Calculated properties

Sn3GeO8 (P-4m2), -1% biaxial strain in the (110) plane by DFT-r2SCAN → elastic strain energy 1.697 meV per atom, mean in-plane stress σ∥ (positive = tensile) -2.127 GPa
BiLaNa2S3Te (Pm, monoclinic), -0.5% uniaxial strain along [001] by DFT-r2SCAN → elastic strain energy 0.120 meV per atom, uniaxial stress σ (positive in tension) -0.287 GPa
Sc3AlN4 (Cmmm), -1.5% biaxial strain in the (001) plane, other dimensions held by DFT-PBEsol → elastic strain energy 8.510 meV per atom, mean in-plane stress σ∥ (positive = tensile) -8.828 GPa
ordered Mg0.6Zn0.4Se (I-4m2, tetragonal), +2% uniaxial strain along [110] by LDA+U → elastic strain energy 0.988 meV per atom, uniaxial stress σ (positive in tension) 0.716 GPa
scheelite-type BaMoO4 (I41/a, tetragonal), +1.5% biaxial strain in the (001) plane by vdW-DF3-opt1 → elastic strain energy 2.292 meV per atom, mean in-plane stress σ∥ (positive = tensile) 1.567 GPa
Ag3CdPt6 (Pm, monoclinic), +0.75% biaxial strain in the (010) plane by PET-OMAD-S (machine-learned potential) → elastic strain energy 1.650 meV per atom, mean in-plane stress σ∥ (positive = tensile) 2.278 GPa
AlInN3Sc (P3m1, trigonal), -2.25% uniaxial strain along [1-100], other dimensions held by DFT-r2SCAN → elastic strain energy 7.866 meV per atom, uniaxial stress σ (positive in tension) -10.15 GPa
BaO3Si (R-3m, rhombohedral), -4.5% uniaxial strain along [1-100], other dimensions held by DFT-PBEsol → elastic strain energy 22.54 meV per atom, uniaxial stress σ (positive in tension) -14.54 GPa
ordered CdSe0.6Te0.4 (R3m, rhombohedral), +1.5% uniaxial strain along [0001] by bond-order (force field) → elastic strain energy 1.255 meV per atom, uniaxial stress σ (positive in tension) 0.862 GPa
Cd3Se7Zn4 (R3m, rhombohedral), +1% biaxial strain in the (0001) plane by Stillinger-Weber (force field) → elastic strain energy 2.025 meV per atom, mean in-plane stress σ∥ (positive = tensile) 1.298 GPa
6H-CSi (P63mc, hexagonal), +2.4% biaxial strain in the (0001) plane by DFT-r2SCAN → elastic strain energy 21.78 meV per atom, mean in-plane stress σ∥ (positive = tensile) 13.51 GPa
O2Ti(B), +1.5% uniaxial strain along [001] by DFT-PBEsol → elastic strain energy 1.653 meV per atom, uniaxial stress σ (positive in tension) 2.962 GPa
Al2O6Sr3 (I4/mmm, tetragonal), +1.6% biaxial strain in the (001) plane by PET-OMAD-S+D3(BJ) (machine-learned potential) → elastic strain energy 6.235 meV per atom, mean in-plane stress σ∥ (positive = tensile) 4.835 GPa
N2OSi2 (Cmc21, orthorhombic), +2.25% shear strain between [001] and [100] by PET-OMat-S (machine-learned potential) → elastic strain energy 1.107 meV per atom, shear stress 1.308 GPa
K2CdBr2Cl2 (C2/m), -0.75% biaxial strain in the (001) plane by DFT-PBEsol → elastic strain energy 0.241 meV per atom, mean in-plane stress σ∥ (positive = tensile) -0.174 GPa
B4 OZn, +2.4% biaxial strain in the (10-10) plane, other dimensions held by MACE-MPA-0 (machine-learned potential) → elastic strain energy 12.10 meV per atom, mean in-plane stress σ∥ (positive = tensile) 6.148 GPa
KRbMg3GeP4 (P2), -2.4% uniaxial strain along [001] by PET-MAD-S 1.6+D3(BJ) (machine-learned potential) → elastic strain energy 1.695 meV per atom, uniaxial stress σ (positive in tension) -0.930 GPa
F3RbTa (Pm-3m, cubic), -2.25% biaxial strain in the (001) plane by DFT-r2SCAN (remark: doubtful) → elastic strain energy 5.282 meV per atom
Al2As2GaSb (I-4m2, tetragonal), +2.25% uniaxial strain along [100] by DFT-r2SCAN → elastic strain energy 3.932 meV per atom, uniaxial stress σ (positive in tension) 2.240 GPa
AsB4N3 (P3m1, trigonal), +1.2% biaxial strain in the (0001) plane by DFT-r2SCAN (remark: doubtful) → elastic strain energy 2.558 meV per atom
AsGa2In2Sb3 (P3m1, trigonal), +1.5% biaxial strain in the (0001) plane by PET-MAD-S 1.6 (machine-learned potential) → elastic strain energy 4.076 meV per atom, mean in-plane stress σ∥ (positive = tensile) 1.411 GPa
MgHgBeS3 (Imm2), -4.5% biaxial strain in the (001) plane by DFT-r2SCAN → elastic strain energy 22.27 meV per atom, mean in-plane stress σ∥ (positive = tensile) -4.078 GPa
orthorhombic S2Si, -0.75% uniaxial strain along [010] by SevenNet-l3i5+D3(BJ) (machine-learned potential) → elastic strain energy 0.043 meV per atom, uniaxial stress σ (positive in tension) -0.075 GPa
HfMgN2 (R-3m, rhombohedral), -1.5% uniaxial strain along [0001] by rVV10 → elastic strain energy 2.993 meV per atom, uniaxial stress σ (positive in tension) -5.138 GPa